Compound  Symmetry  System  Theory  Largest host-atom relaxation distance [Å]
Ni3PtSi4  Amm2  neutral interstitial O atom, 32 atoms per supercell  DFT-PBEsol  0.557
t-O2Zr  -  neutral interstitial Li atom, 24 atoms per supercell  DFT (LDA)  0.235
Pt3SSe5  P3m1  neutral interstitial O atom, 36 atoms per supercell  PBE+D3(BJ)  0.491
trigonal BaSi2  P-3m1  neutral Ba interstitial, 54-atom cell  DFT (r2SCAN)  0.932
MgCdZnTe3  P3m1  neutral Cd interstitial, 24-atom cell  DFT (r2SCAN)  0.129
Bi2MgSn  R3m  neutral interstitial Cu atom, 28 atoms per supercell  DFT-PBE  0.142
Nb2SSe3  P-6m2  neutral interstitial H atom, 36 atoms per supercell  PBE+D3(BJ)  0.048
AsCd2P3  C2  neutral vacant As site, 24 atoms per supercell  DFT-PBEsol  0.653
WC-type NNb  -  neutral N self-interstitial, 54 atoms per supercell  DFT-PBE  0.634
β-N4Sn3  P63/m  neutral interstitial Li atom, 28 atoms per supercell  DFT-PBE  0.584
Ga2InP3  P3m1  neutral Ga self-interstitial, 24 atoms per supercell  DFT-PBEsol  0.150
infinite-layer CaCuO2  -  neutral vacant O site, 32 atoms per supercell  DFT-PBEsol  0.133
C4Ge2Si5Sn  P3m1  neutral Sn antisite on the Si site (site 3 of 5), 36 atoms per supercell  DFT-PBE  0.275
HNa  I4/mmm  neutral H self-interstitial, 32-atom supercell at +0.5% (001) epitaxial strain  DFT-PBEsol  0.495
GeHfO8SiSn  I-4m2  neutral vacant O site (2-fold site), 24 atoms per supercell  DFT (r2SCAN)  0.271
GeSi14Sn  P-42m  neutral interstitial Li atom, 32 atoms per supercell  DFT-PBEsol  0.072